Relaxed structures from a DFT study of a free-standing 1.06 nm diameter [010] nanowire of RhSi (Pnma); 20 atoms per repeat

They can include metastable forms, forms that only their symmetry keeps from distorting, and reference structures, such as a clean host or a free molecule. Many lattices were held, and may come from another functional.

A wire (10 Rh and 10 Si atoms, spin-polarized), relaxed in r2SCAN:
20
Lattice="3.0909 0 0 0 21.6 0 0 -10.8 18.7062" pbc="T F F"
Si 0.773 3.211 5.142
Rh 2.318 5.039 5.428
Rh 2.318 2.008 6.322
Rh 2.318 7.833 6.316
Si 0.773 6.16 6.894
Si 2.318 3.941 7.599
Si 2.318 9.517 7.887
Rh 0.773 2.186 8.717
Rh 0.773 7.749 8.715
Rh 0.773 4.981 9.067
Rh 0.773 10.451 9.316
Si 2.318 1.251 10.203
Si 2.318 6.791 10.186
Si 0.773 3.187 10.899
Si 0.773 8.784 10.944
Rh 2.318 4.924 11.567
Rh 2.318 2.184 12.36
Rh 2.318 7.709 12.379
Si 0.773 6.004 13.288
Si 2.318 4.089 13.834
